DFT results

## aqueous oxidation of the Si-Si bond of Si(BH3⁻)(SiH3)(OH)-SiH3 (a cluster model of silicon with boron) by peracetic acid, extra explicit H2O: 3, etchant: 1 mol/L, mechanism: one-step oxidation
ωB97M-V/SMD//B3LYP-D4 results
remark: this method missed its lab check
electronic energy of the transition state relative to the separated reactants (2 Si-O bonds form, Si-Si breaks, O-O breaks and 2 H transfers): 39.8 kJ/mol

## Ge-H oxidation of GeH3-H by H2SO5(aq), 1 mol dm⁻³ preassociated etchant, 3 further water molecules treated explicitly, oxidation in one elementary step
ωB97M-V/SMD//B3LYP-D4 results
remark: this method missed its lab check; probably too high, as this functional overestimates saddles with a long O-O bond
electronic energy of the transition state relative to the separated reactants (Ge-O forms, H-O forms, Ge-H breaks, O-O breaks and H transfer): 101.6 kJ/mol